amorphous phase of In-Ga-Zn-O with 1:3:2 cation stoichiometry, O atom (neighbours Ga at 1.94 Å (which has 4 O), Zn at 1.98 Å (4 O), Ga at 1.99 Å (6 O); 2.19 Å from the defect) at an O vacancy (charge 0; the missing O was bonded to 3 Ga; nearest metals Ga at 1.6 Å, Ga at 2.5 Å, Zn at 2.6 Å, Ga at 2.6 Å and Ga at 3.3 Å) / LAK on r2SCAN geometries (remark: such values missed their lab check; a learned potential made the glass) / ¹⁷O quadrupolar coupling constant C_Q -3.68 MHz / EFG asymmetry parameter η 0.38
normal spinel magnesium aluminium oxide, W interstitial (W_i) / DD-RSH-CAM (remark: a lower state may be missing; spin-orbit coupling matters here, and is left out; less sure for a partly filled d or f shell; a charge may not be stable; the host's gap may be too wide; this method missed its lab check) / (1-/0) level relative to the valence band maximum 7.90 eV / (1-/0) level's depth below the conduction band minimum 1.34 eV / (2-/1-) level relative to the valence band maximum 8.09 eV / (2-/1-) level's depth below the conduction band minimum 1.14 eV
β-Si3N4(0001) with 6.0 NH2 and 6.0 NH per nm², C atom (in C9H24N3Zr; bonded to 3 H and C; one of 3 alike) of the adsorbed product of the step N-H* + Zr(NEtMe)4 → N-Zr(NEtMe)3* + HNEtMe, coverage 0.67 per nm² / HSE06 ΔSCF on r2SCAN+rVV10 geometries (remark: its lab check passed, but had no case like this; the product may have lower forms) / C 1s core-level binding energy (CLBE, from the surface's pre-adsorption vacuum level, aligned to one measured peak) 288.87 eV
zinc and germanium co-doped GaN, hexagonal BN-like polymorph with planarity enforced, 4.17% and 4.17% of cation sites respectively, stress-free, one quasi-random Ga44Zn2Ge2N48 cell / PBEsol (remark: the same calculation in HSE06 missed its lab check) / calculated band gap Eg (counting any defect levels) 1.30 eV
free-standing fluorite-type CeO2 (Fm-3m) nanosheet with (100) faces and 6 cation layers, with 1 × (O added as a peroxide) on each face per 29 Å² cell / r2SCAN+rVV10 (remark: not checked against measurements) / cation layer 1–2 spacing (surface layer = 1, avg. of both sides) 2.721 Å / cation layer 2–3 spacing (surface layer = 1, avg. of both sides) 2.720 Å / cation layer 3–4 spacing (surface layer = 1, avg. of both sides) 2.716 Å
W(110), with half a layer of O in threefold hollows (2×1), Cl atom (in ClMoO2; bonded to Mo) of the adsorbed product of the step MoO2Cl2 → MoO2Cl* + Cl*, coverage 0.88 per nm² / PBEsol ΔSCF on r2SCAN+rVV10 geometries (remark: not checked against measurements; the product may have lower forms) / ΔBE(Cl 2p3/2) vs. Cl bonded to Mo in MoO2Cl2(g) (adsorbate-free surface work function Φ added) -3.18 eV
a Ga dangling bond (backed by three N) with Ge in place of the Ga near the interface of Si3N4 on the polar faces of GaN, 0.6 Å into the GaN from interface 1, the Ga face, (0001), of GaN against Si3N4 / TASK (remark: one site in one model; the same calculation in HSE06 missed its lab check) / (+2/+1) charge transition level above the VBM of GaN 0.50 eV / (+1/0) charge transition level above the VBM of GaN 0.98 eV
amorphous phase of In-Ga-Zn-O with 2:3:1 cation stoichiometry, O atom (bonded to 1 In, 1 Ga and 1 Zn; 2.78 Å from the defect) at an O vacancy holding one H (charge +1; as H on metal; the missing O was bonded to 1 In and 2 Ga; nearest metals Ga at 1.8 Å, In at 1.9 Å, Ga at 2.8 Å, Ga at 3.3 Å and Ga at 3.4 Å) / r2SCAN (remark: such values missed their lab check; a learned potential made the glass) / ¹⁷O quadrupolar coupling constant C_Q 5.48 MHz / EFG asymmetry parameter η 0.63
second intermediate in the aqueous cleavage of the Si-N bond of Si(NH2)2(OH)-NH2 (a cluster model of silicon nitride) by two HF, 3 further explicit waters, etchant at 1 mol/L, its parts already together, associative path; at this point: adduct / B3LYP-D4/C-PCM / Si-N bond distance (bond to the leaving group) 1.956 Å / Si–F bond distance (new bond) 1.651 Å / angle between the newly formed bond and the leaving-group bond 87 °
clean CoSi2(111) with the surface stacking sequence Si/Co/Si, surface Si atom (bonded to 3 Co and 2 Si, and to I of the adsorbate; 0.1 Å below the adsorbate-free surface's top heavy atom; one of 2 alike) beside intact adsorbed SiI4, coverage 0.91 per nm² / r2SCAN on r2SCAN+rVV10 geometries (remark: at best metastable, as a reacted form is lower) / Si Bader charge (ground state) 0.63 e / final-state partial charge on Si from Bader analysis, including the charge of the core hole -0.33 e
bare (111)-oriented iridium surface, surface Ir atom (bonded to 9 Ir, and to Ir of the adsorbate; level with the adsorbate-free surface's top heavy atom; one of 2 alike) beside intact adsorbed (1,5-cyclooctadiene)(ethylcyclopentadienyl)iridium, coverage 0.63 per nm² / r2SCAN+rVV10 (remark: partly dissociated, with a bond stretched by over 18%) / smallest bond length d(Ir–Ir) 2.68 Å / longest Ir–Ir bond 2.75 Å / bond length from surface Ir to adsorbate Ir 2.63 Å
H2F3⁻-mediated Si–N bond scission in the SiCN model cluster Si(CH3)(NH2)2-NHSiH3 in water, 3 further explicit waters, etchant at 1 mol/L, associative path / ωB97M-V/SMD//B3LYP-D4 (remark: this method missed its lab check) / Int3 adduct free energy vs. free reactants (25 °C) -54.9 kJ mol⁻¹ / ΔG for forming the fourth intermediate, an adduct, from the isolated reactants at 25 °C -25.9 kJ mol⁻¹ / Gibbs energy change from the isolated reactants to the fifth transition state (H transfer) at 25 °C -25.7 kJ mol⁻¹ / ΔG for forming the fifth intermediate, an adduct, from the separate reactants at 25 °C -31.6 kJ mol⁻¹ / relative free energy of TS6 (Si-N scission, 25 °C, isolated reactants = 0) -25.1 kJ mol⁻¹ / free energy of the product complex with respect to the isolated reactants at 25 °C -75.9 kJ mol⁻¹